First-principles data

crystal, symmetry, functional, result
cubic perovskite barium plutonate, -, r2SCAN+U, "electrons per atom (filled shells, Ba 5p) 5.9; band centre from the valence band top (filled shells, Ba 5p) -12.81 eV; electrons per atom (filled shells, Pu 6d) 1.5; band centre from the valence band top (filled shells, Pu 6d) -3.77 eV; electrons per atom (filled shells, Pu 5f) 4.8; band centre from the valence band top (filled shells, Pu 5f) -1.19 eV"
C12H18Au2CuN6, "P21, No. 4", r2SCAN+rVV10, "electrons per atom (filled shells, Cu 3d) 9.3; band centre from the valence band top (filled shells, Cu 3d) -2.14 eV; electrons per atom (filled shells, Au 5d) 9.5; band centre from the valence band top (filled shells, Au 5d) -2.89 eV; electrons per atom (filled shells, C 2p) 2.9; band centre from the valence band top (filled shells, C 2p) -4.58 eV"
V2FeRuAs2, Pm, r2SCAN, "electrons per atom (filled shells, As 4s) 1.6; band centre from the valence band top (filled shells, As 4s) -11.96 eV; electrons per atom (filled shells, As 4p) 3.7; band centre from the valence band top (filled shells, As 4p) -4.29 eV"
HfTcSn, "I4/mmm, No. 139", r2SCAN, "electrons per atom (filled shells, Sn 5p) 3.0; band centre from the Fermi level (filled shells, Sn 5p) -2.97 eV"
Li3TiV2O6, "P-1, No. 2", r2SCAN+U, "electrons per atom (filled shells, Ti 3d) 2.0; band centre from the valence band top (filled shells, Ti 3d) -5.96 eV; electrons per atom (filled shells, V 3d) 3.4; band centre from the valence band top (filled shells, V 3d) -2.18 eV; electrons per atom (filled shells, O 2p) 5.1; band centre from the valence band top (filled shells, O 2p) -5.03 eV"
NbNiSe3, P21/m, r2SCAN+rVV10, "electrons per atom (filled shells, Ni 3d) 8.7; band centre from the Fermi level (filled shells, Ni 3d) -1.97 eV; electrons per atom (filled shells, Nb 4d) 4.1; electrons per atom (filled shells, Se 4p) 4.4; band centre from the Fermi level (filled shells, Se 4p) -3.31 eV"
MnTeS, "F-43m, No. 216", r2SCAN, "electrons per atom (filled shells, Mn 3d) 5.4; band centre from the valence band top (filled shells, Mn 3d) -3.58 eV; electrons per atom (filled shells, Te 5s) 1.9; band centre from the valence band top (filled shells, Te 5s) -11.45 eV; electrons per atom (filled shells, Te 5p) 4.2; band centre from the valence band top (filled shells, Te 5p) -3.07 eV"
Ga2SbP, "P-4m2, No. 115", r2SCAN+rVV10, "electrons per atom (filled shells, Ga 4s) 1.1; band centre from the valence band top (filled shells, Ga 4s) -7.34 eV; electrons per atom (filled shells, Ga 4p) 2.0; electrons per atom (filled shells, Sb 5s) 1.4; band centre from the valence band top (filled shells, Sb 5s) -9.62 eV; electrons per atom (filled shells, Sb 5p) 3.4"
C8H11NO2S, "P-1, No. 2", r2SCAN+rVV10, "electrons per atom (filled shells, N 2p) 3.9; band centre from the valence band top (filled shells, N 2p) -5.28 eV; electrons per atom (filled shells, S 3p) 1.4; band centre from the valence band top (filled shells, S 3p) -7.33 eV"
LaCuBN, "P4/nmm, No. 129", r2SCAN, "electrons per atom (filled shells, La 5d) 1.7; band centre from the Fermi level (filled shells, La 5d) -3.23 eV; electrons per atom (filled shells, La 4f) 0.2; band centre from the Fermi level (filled shells, La 4f) -2.50 eV; electrons per atom (filled shells, Cu 3d) 9.6; band centre from the Fermi level (filled shells, Cu 3d) -3.41 eV"
Y4CuTe, "Pnma, No. 62", r2SCAN, "electrons per atom (filled shells, Te 5p) 4.4; band centre from the Fermi level (filled shells, Te 5p) -4.47 eV"
La6Au2In, "Immm, No. 71", r2SCAN, "electrons per atom (filled shells, In 5s) 1.2; band centre from the Fermi level (filled shells, In 5s) -5.36 eV; electrons per atom (filled shells, In 5p) 2.3; band centre from the Fermi level (filled shells, In 5p) -1.38 eV"
Sc4CoGa, "C2/c, No. 15", r2SCAN, "electrons per atom (filled shells, Sc 3d) 1.8; band centre from the Fermi level (filled shells, Sc 3d) -1.43 eV; electrons per atom (filled shells, Co 3d) 7.9; band centre from the Fermi level (filled shells, Co 3d) -1.97 eV; electrons per atom (filled shells, Ga 4s) 1.3; band centre from the Fermi level (filled shells, Ga 4s) -6.36 eV"
Cu7O4(TeO4)2(SO4)2, P-1, r2SCAN, "electrons per atom (filled shells, Cu 3d) 9.0; band centre from the Fermi level (filled shells, Cu 3d) -3.11 eV; electrons per atom (filled shells, Te 5s) 1.4; band centre from the Fermi level (filled shells, Te 5s) -9.08 eV; electrons per atom (filled shells, Te 5p) 1.8; band centre from the Fermi level (filled shells, Te 5p) -4.93 eV"
Sr2PtSn3, "Fmmm, No. 69", r2SCAN, "electrons per atom (filled shells, Pt 5d) 9.3; band centre from the Fermi level (filled shells, Pt 5d) -2.88 eV; electrons per atom (filled shells, Sn 5s) 1.5; band centre from the Fermi level (filled shells, Sn 5s) -7.53 eV; electrons per atom (filled shells, Sn 5p) 3.2; band centre from the Fermi level (filled shells, Sn 5p) -2.44 eV"
CuNiCoF6, "C2/c, No. 15", r2SCAN+U, "electrons per atom (filled shells, F 2p) 5.7; band centre from the valence band top (filled shells, F 2p) -4.46 eV"
ScRhPtCu, "Pmmm, No. 47", r2SCAN, "electrons per atom (filled shells, Cu 3d) 9.7; band centre from the Fermi level (filled shells, Cu 3d) -2.53 eV"
C20H17O2P, "Cc, No. 9", r2SCAN+rVV10, "electrons per atom (filled shells, O 2p) 4.8; band centre from the valence band top (filled shells, O 2p) -2.41 eV"
Hf6TaIn5, "Cmmm, No. 65", r2SCAN, "electrons per atom (filled shells, In 5p) 2.3; band centre from the Fermi level (filled shells, In 5p) -2.93 eV"
BiNiTe, "P3m1, No. 156", r2SCAN+rVV10, "electrons per atom (filled shells, Bi 6s) 1.9; band centre from the Fermi level (filled shells, Bi 6s) -10.94 eV; electrons per atom (filled shells, Bi 6p) 3.1; band centre from the Fermi level (filled shells, Bi 6p) -3.00 eV; electrons per atom (filled shells, Ni 3d) 8.9; band centre from the Fermi level (filled shells, Ni 3d) -2.11 eV"
SrAu2Al2, "I4/mmm, No. 139", r2SCAN, "electrons per atom (filled shells, Au 5d) 9.6; band centre from the Fermi level (filled shells, Au 5d) -5.37 eV; electrons per atom (filled shells, Al 3p) 2.4; band centre from the Fermi level (filled shells, Al 3p) -3.32 eV"
KAg2SbS3, "P-1, No. 2", r2SCAN, "electrons per atom (filled shells, K 3p) 6.0; band centre from the valence band top (filled shells, K 3p) -13.73 eV; electrons per atom (filled shells, Ag 4d) 9.8; band centre from the valence band top (filled shells, Ag 4d) -3.32 eV; electrons per atom (filled shells, Sb 5s) 1.7; band centre from the valence band top (filled shells, Sb 5s) -8.86 eV"
CaNi2AsP, I4mm, r2SCAN, "electrons per atom (filled shells, Ni 3d) 8.9; band centre from the Fermi level (filled shells, Ni 3d) -2.19 eV; electrons per atom (filled shells, As 4s) 1.7; band centre from the Fermi level (filled shells, As 4s) -12.12 eV; electrons per atom (filled shells, As 4p) 4.0; band centre from the Fermi level (filled shells, As 4p) -4.41 eV"
MgNiIn5, "P4/mmm, No. 123", r2SCAN, "electrons per atom (filled shells, Ni 3d) 8.9; band centre from the Fermi level (filled shells, Ni 3d) -1.90 eV; electrons per atom (filled shells, In 5s) 1.2; band centre from the Fermi level (filled shells, In 5s) -5.51 eV; electrons per atom (filled shells, In 5p) 2.1; band centre from the Fermi level (filled shells, In 5p) -3.62 eV"
La2NiIr4Ga3, "P-4m2, No. 115", r2SCAN, "electrons per atom (filled shells, Ir 5d) 8.1; band centre from the Fermi level (filled shells, Ir 5d) -2.53 eV; electrons per atom (filled shells, Ga 4s) 1.2; band centre from the Fermi level (filled shells, Ga 4s) -7.16 eV; electrons per atom (filled shells, Ga 4p) 2.2; band centre from the Fermi level (filled shells, Ga 4p) -3.38 eV"
VFeRhGa, F-43m, r2SCAN, "electrons per atom (filled shells, V 3d) 3.8; band centre from the Fermi level (filled shells, V 3d) -2.37 eV; electrons per atom (filled shells, Fe 3d) 6.8; band centre from the Fermi level (filled shells, Fe 3d) -2.26 eV; electrons per atom (filled shells, Rh 4d) 8.3; band centre from the Fermi level (filled shells, Rh 4d) -3.51 eV"
C6H3B3F9K3, "P-1, No. 2", r2SCAN+rVV10, "electrons per atom (filled shells, K 3p) 6.0; band centre from the valence band top (filled shells, K 3p) -11.54 eV; electrons per atom (filled shells, B 2p) 1.0; band centre from the valence band top (filled shells, B 2p) -5.59 eV; electrons per atom (filled shells, C 2p) 2.9; band centre from the valence band top (filled shells, C 2p) -3.20 eV"
Fe2IrPt2, Immm, r2SCAN, "electrons per atom (filled shells, Fe 3d) 6.4; band centre from the Fermi level (filled shells, Fe 3d) -3.79 eV; electrons per atom (filled shells, Ir 5d) 8.1; band centre from the Fermi level (filled shells, Ir 5d) -3.25 eV; electrons per atom (filled shells, Pt 5d) 9.0; band centre from the Fermi level (filled shells, Pt 5d) -3.68 eV"
YMgPd4Ga2, P4/mmm, r2SCAN, "electrons per atom (filled shells, Y 4d) 2.0; band centre from the Fermi level (filled shells, Y 4d) -3.26 eV; electrons per atom (filled shells, Pd 4d) 9.4; band centre from the Fermi level (filled shells, Pd 4d) -3.41 eV; electrons per atom (filled shells, Ga 4s) 1.2; band centre from the Fermi level (filled shells, Ga 4s) -6.84 eV"
SrMgGe, "Pnma, No. 62", r2SCAN, "electrons per atom (filled shells, Ge 4s) 1.7; band centre from the valence band top (filled shells, Ge 4s) -8.15 eV; electrons per atom (filled shells, Ge 4p) 4.4; band centre from the valence band top (filled shells, Ge 4p) -1.82 eV"
Ca2AgSbSe4, "P2/m, No. 10", r2SCAN+rVV10, "electrons per atom (filled shells, Ag 4d) 9.9; band centre from the valence band top (filled shells, Ag 4d) -2.86 eV; electrons per atom (filled shells, Sb 5s) 2.0; band centre from the valence band top (filled shells, Sb 5s) -8.49 eV; electrons per atom (filled shells, Sb 5p) 2.3; electrons per atom (filled shells, Se 4p) 5.0"
Ti4Mo3Pd, "Pmmm, No. 47", r2SCAN, "electrons per atom (filled shells, Ti 3d) 2.8; band centre from the Fermi level (filled shells, Ti 3d) -1.53 eV; electrons per atom (filled shells, Mo 4d) 5.5; band centre from the Fermi level (filled shells, Mo 4d) -1.68 eV; electrons per atom (filled shells, Pd 4d) 9.2; band centre from the Fermi level (filled shells, Pd 4d) -3.96 eV"